Calculated properties

PBE0-D3(BJ)//ωB97X-D3(BJ) run on the gas-phase protolysis IrCl3 + H2O2 → Ir(OOH)Cl2 + HCl (remark: the same calculation in ωB97M-V missed its lab check on activation energies; the saddle lies below the separated products; strong spin-orbit coupling is left out) finished: activation enthalpy at 298 K (from separated reactants, triplet path) = -29.4 kJ/mol